[rev-vdW-DF2] HCOOH adsorbed on Rh(111) precovered with 1.9 (Cp) per nm², 1.57 nm² cell (remark: this method missed its lab check on clean surfaces; an adsorbed state may be short-lived; the clean surface's cell may differ in width): adsorption energy penalty vs. the clean surface (positive = weaker binding) = 0.08 eV
[HSE06 on r2SCAN geometries] amorphous In-Ga-Zn oxide (In:Ga:Zn = 1:1:4), O atom (bonded to 1 In, 1 Ga and 1 Zn; 3.68 Å from the defect) at interstitial H (charge +1; as a hydroxyl; nearest metals Zn at 2.3 Å, Ga at 2.5 Å, Zn at 2.5 Å, In at 2.6 Å and Zn at 2.9 Å) (remark: such values missed their lab check; a learned potential made the glass; includes a lasting rearrangement of the glass): C_Q(¹⁷O) = 5.29 MHz
[r2SCAN + T-matrix and Boltzmann transport] C (Fd-3m), Mg interstitial, charge +2, no free-carrier scattering (remark: this method missed its lab check on dopants that give free carriers): lattice thermal conductivity at 300 K for a defect concentration of 1 × 10¹⁷ cm⁻³ = 2320 W/(m·K), phonon thermal conductivity at 300 K and a defect density of 1 × 10¹⁸ cm⁻³ = 2140 W/(m·K), lattice thermal conductivity at 300 K for a defect concentration of 1 × 10¹⁹ cm⁻³ = 1370 W/(m·K), κ_latt(300 K) at a defect concentration of 1×10²⁰ cm⁻³ = 565 W/(m·K), phononic thermal conductivity at 300 K with 1 × 10²¹ defects per cubic centimetre = 217 W/(m·K)
[rev-vdW-DF2//r2SCAN+rVV10] AsH3/r-SnO2(110) (clean), coverage 0.78 per nm², intact (remark: not checked against measurements; depends on the slab's thickness; at best metastable, as a reacted form is lower in r2SCAN+rVV10): E_ad (negative values indicate attraction to the surface) = -0.92 eV
[detailed balance with unit sticking on r2SCAN+rVV10//rev-vdW-DF2] I2 adsorbed on Si-terminated hexagonal MoSi2(10-11) (remark: the same calculation in rev-vdW-DF2 missed its lab check on binding energies; some starts fell apart, so it may be short-lived): log10 of the desorption rate constant in s⁻¹ at 200 °C = 5.9, log10 of the desorption rate constant in s⁻¹ at 300 °C = 7.6, log10 of the desorption rate constant in s⁻¹ at 400 °C = 8.7
[r2SCAN+rVV10] O on S's site beside O on S's site in the same plane in free-standing monolayer 2H-MoS2 (remark: a lower bound, as the guest's own compounds aren't counted; not checked against measurements): neutral defect formation energy (Mo-rich, O from O2 gas) = -5.43 eV, neutral defect formation energy (S-rich, O from O2 gas) = -2.66 eV
[B2GP-PLYP-D3(BJ)//ωB97X-D3(BJ)] gas-phase dissociative electron attachment e⁻ + GaMe2(NMe2) → GaMe2⁻ + NMe2 (remark: not checked against measurements): minimum energy thermochemically required for the reaction at 0 K = 2.55 eV
[PBEsol ΔSCF on r2SCAN+rVV10 geometries] bare RuAl(110), surface Ru atom (bonded to 6 Al and 4 Ru, and to Cl of the adsorbate; 0.1 Å above the adsorbate-free surface's top heavy atom) beside intact adsorbed PCl3, coverage 1.00 per nm² (remark: its lab check passed, but had no case like this; its calibration, in a metal, may not carry over; at best metastable, as a reacted form is lower): binding energy E_b of the ruthenium 3d5/2 level with respect to the Fermi energy after calibration to one experimental line = 278.80 eV
[scalar-relativistic Hartree-Fock] pair of neutral Ne and Pt atoms in vacuum, lowest electronic state found, head-on collision, by centre-of-mass energy (remark: not checked against measurements): distance of closest approach at 300 eV = 0.741 Å, distance of closest approach at 1000 eV = 0.524 Å, distance of closest approach at 3000 eV = 0.3585 Å
[ωB97X-D3(BJ)] gaseous Zr(tBu)Cl3⁻, doublet, anion of: (tert-butyl)trichlorozirconium: ZPE = 3.338 eV
[HSE06 ΔSCF on r2SCAN+rVV10 geometries] Si3N4(0001) (β phase, NH2: 6.0 nm⁻², NH: 6.0 nm⁻²), Ga atom (bonded to 3 C, and to N of the surface) of intact adsorbed GaMe3, coverage 0.67 per nm² (remark: its lab check passed, but had no case like this; its calibration, in a metal, may not carry over): Ga 2p3/2 core-level binding energy (CLBE, from the surface's pre-adsorption vacuum level, aligned to one measured peak) = 1120.03 eV
[r2SCAN on r2SCAN+rVV10 geometries] hydroxylated w-ZnO(0001) with a bridging OH coverage of 5.6 nm⁻², surface Zn atom (bonded to 4 O; 1.2 Å below the adsorbate-free surface's top heavy atom; one of 2 alike) beside the adsorbed product of the step O-H* + ZnEt2 → O-ZnEt* + C2H6, coverage 0.92 per nm² (remark: the slab has an unscreened polarization field; the product may have lower forms): ground-state QTAIM charge of Zn = 1.28 e, Q_Bader of Zn (final state, incl. core-hole charge) = 1.83 e, peak-to-peak variation of the initial-state zinc 2p3/2 shift among like atoms = 0.30 eV
[HSE06 on r2SCAN+rVV10 geometries] layered hexagonal Al0.67Sc0.33N (layers constrained to be planar) doped with 18.8% Ca on the cation sublattice and charge-compensated by 6.25% vacancies on the N sublattice, stress-free, one quasi-random Al23Sc16Ca9N45 cell (remark: not checked against measurements): valence band edge relative to the wurtzite VBM, with levels aligned at the anions = 0.29 eV, LUMO level relative to the wurtzite phase's LUMO, aligned at the anions = -0.58 eV
[r2SCAN+rVV10//rev-vdW-DF2] surface reaction CH2N* → HCN* + H* on the Si-terminated PtSi(011) surface (axes b < a < c) (remark: the same calculation in rev-vdW-DF2 missed its lab check): activation energy from the adsorbed reactant = 1.09 eV
[DFT-r2SCAN] low-density a-InGaZnO4 model with ρ = 5.53 g·cm⁻³, Ga atom (neighbours O at 1.88, 1.89, 1.92, 1.95 and 2.00 Å; nearest metal In at 2.90 Å), defect-free, quenched sample 3 (remark: not checked against measurements; a learned potential made the glass): Ga 1s binding energy shift without final-state effects, relative to the Ga average in the defect-free film = 0.20 eV
[r2SCAN ΔSCF on r2SCAN+rVV10 geometries] amorphous HfO2 with 6.7 OH groups/nm², C atom (in C5H9O2; bonded to 4 C) of reacted tBuCOOH (split into C5H9O2 (on Hf) and H (on O)), coverage 0.84 per nm² (remark: not checked against measurements; one small patch, and a learned potential made the glass; other products may be lower): core-level C 1s binding-energy shift (relative to C bonded to 4 C in gaseous tBuCOOH) = -1.06 eV, initial-state part of the C 1s shift (relative to C bonded to 4 C in gaseous tBuCOOH) = -0.01 eV, final-state (screening) part of the C 1s shift (relative to C bonded to 4 C in gaseous tBuCOOH) = -1.05 eV
[DFT-HSE06] monoclinic P21/c phase of HfO2 with 3.12% of the O atoms removed for charge compensation and 6.25% of the cations replaced by Sr, layer by layer, in adjacent cation planes normal to the b axis of the ferroelectric phase, stress-free, Hf30Sr2O62 cell (remark: not checked against measurements): calculated energy gap (counting any defect levels) = 5.8 eV
[r2SCAN+rVV10] Ru/1H-MoSe2 free-standing monolayer with one Se2 double vacancy, both Se atoms of a column removed (one Ru atom), at the transition state for passing through: normal distance to the central plane of the 2D layer = 0.00 Å, electrons lost by Ru according to Bader charge analysis = -0.35 e, m_Hirshfeld(Ru) = 1.05 μ_B, total spin magnetic moment = 2 μ_B, nearest-neighbor Ru–Mo distance = 2.27 Å, deformation energy of the sheet = 3.17 eV
[DFT-r2SCAN] amorphous Ga-Zn oxide (Ga:Zn = 1:1), Zn atom (bonded to 4 O; 3.91 Å from the defect) at an O vacancy (charge 0; the missing O was bonded to 1 Ga and 3 Zn; nearest metals Ga at 1.6 Å, Zn at 1.8 Å, Zn at 2.5 Å, Zn at 2.7 Å and Ga at 3.6 Å) (remark: such values missed their lab check; a learned potential made the glass): C_Q (e²qQ/h) of ⁶⁷Zn = -21.7 MHz, EFG asymmetry parameter η = 0.38
[RPBE-D3//r2SCAN+rVV10] SiH2I2 adsorbed on bare monoclinic ZrO2(-111), coverage 0.75 per nm², reacted: split into SiH2I (on O and Zr) and I (on Zr), 1 I-Si bond opened (remark: not checked against measurements; other products may be lower): reactive adsorption energy from the gas (negative if exothermic) = -2.28 eV
[PBE0-D3(BJ)//ωB97X-D3(BJ)] the gas-phase dissociative ionization e⁻ + HfCl3(Me-amd) → HfCl3⁺ + Me-amd + 2 e⁻, Me-amd: N,N'-dimethylacetamidinato (remark: not checked against measurements): minimum energy thermochemically required for the reaction at 0 K = 12.80 eV
[RPBE] θ-NTa, B interstitial, in the lowest form on its migration path (remark: a rival form or path lies close; not checked against measurements): V_rel = 11.1 Å^3
[r2SCAN+rVV10//rev-vdW-DF2] surface reaction H2O(ads) + F(ads) → HF(ads) + OH(ads) on Ir(211) (remark: the same calculation in rev-vdW-DF2 missed its lab check; the saddle is mainly another motion than the bond's breaking): activation barrier from reactants adsorbed at infinite separation = 0.33 eV
[DFT-r2SCAN] an O vacancy near the interface of amorphous HfO2 on amorphous InGa3Zn2O8, 6.3 Å into the amorphous InGa3Zn2O8 from interface 1, total charge 0, reaction: the O vacancy + H2 → 2 H on its cations (remark: one path at one site in one model; an end point may not be fully relaxed; not checked against measurements): forward energy barrier = 0.59 eV, reverse barrier = 1.14 eV, energy difference between final and initial states, E_f − E_i = -0.55 eV
[ωB97M-V//r2SCAN+rVV10] amorphous SiO2 with 4.1 OH/nm², reaction Ru(tmm)(CO)3 → Ru(tmm)(CO)2* + CO (Ru(tmm)(CO)3 = tricarbonyl(trimethylenemethane)ruthenium) at a full inhibitor layer of pivalic acid (bound by tBuCOOH + OH* → C5H9O2* + H2O; 2.8 per nm²), 1.45 nm² cell (remark: not checked against measurements; one patch of a glass that a learned potential made; the slab has a lower form): E_TS − E(separated reactants) = 1.58 eV, surface reaction barrier starting from the adsorbed state = 2.31 eV, change in transition-state energy due to the inhibitor (inhibited − uninhibited, most favorable site on each) = 0.74 eV, ΔE, separated reactants → adsorbed products = 1.25 eV, ΔE, separated reactants → separated products = 1.21 eV
[scalar-relativistic r2SCAN] pair of neutral Ga and Tl atoms in vacuum, lowest electronic state found, spin-unrestricted: S² expectation value at an internuclear distance of 1.4 Å = 2.01, S² expectation value at an internuclear distance of 1.5 Å = 2.01, S² expectation value at an internuclear distance of 1.6 Å = 2.01, S² expectation value at an internuclear distance of 1.8 Å = 2.01, S² expectation value at an internuclear distance of 2 Å = 2.01, S² expectation value at an internuclear distance of 2.2 Å = 2.01
[B2GP-PLYP-D3(BJ)//ωB97X-D3(BJ)] gas-phase dissociative ionization e⁻ + RuCpCl(CO) → RuCl(CO) + Cp⁺ + 2 e⁻ (remark: not checked against measurements; a ground state's spin is unsure): minimum energy thermochemically required for the reaction at 0 K = 12.64 eV
[ωB97M-V//ωB97X-D3(BJ)] gaseous MoCpBr⁻, anion of: bromo(cyclopentadienyl)molybdenum: multiplicity of the most stable spin state = 2
[r2SCAN ΔSCF on r2SCAN+rVV10 geometries] gaseous tetraethylgermane (GeEt4), C atom (bonded to 3 H and C; one of 4 alike), isolated molecule: C 1s binding energy (referenced to the vacuum level, calibrated to one measured line) = 290.36 eV, C 1s binding energy shift relative to C bonded to 4 H in gas-phase CH4 = -0.48 eV, ΔBE_initial(C 1s) vs. C bonded to 4 H in CH4(g) = 0.28 eV, C 1s core-level shift minus its initial-state part, relative to C bonded to 4 H in gas-phase CH4 = -0.76 eV
[transition-state theory on rev-vdW-DF2//r2SCAN+rVV10 (no better than guessing on published processes)] bare Mo(110) vs. amorphous Si3N4, NH2 and NH densities 4.3 and 4.3 nm⁻², initial uptake of tricarbonyl(cycloheptatriene)molybdenum after the inhibitor bis(dimethylamino)dimethylsilane (100 Pa; a full layer wherever it stays), precursor at 10 Pa (remark: this method missed its lab check on sticking probabilities; first steps on ideal surfaces, not a film's selectivity; one patch of a glass that a learned potential made; the slab has a lower form; this approach missed its lab check on selectivity; uptake on Mo(110) is rough): base-10 logarithm of the uptake rate on Mo(110) relative to Si3N4 at 150 °C = 1.5, base-10 logarithm of the uptake rate on Mo(110) relative to Si3N4 at 250 °C = 0.8, base-10 logarithm of the uptake rate on Mo(110) relative to Si3N4 at 350 °C = 0.5
[RPBE//rev-vdW-DF2] dissociation of adsorbed SiF3 into adsorbed SiF2 and F on Ni/Si-terminated NiSi(010) (b < a < c setting): activation energy from the adsorbed reactant = 0.48 eV
[harmonic transition-state theory on RPBE//rev-vdW-DF2] the reaction NH* → H* + N* on Si-terminated C54-TiSi2(111): log10 of the forward rate constant in s⁻¹ at 200 °C = 1.6, log10 of the forward rate constant in s⁻¹ at 300 °C = 3.6, log10 of the forward rate constant in s⁻¹ at 400 °C = 5.1, lg(k_rev/s⁻¹) at 300 °C, site-normalised, unit coverages = 2.2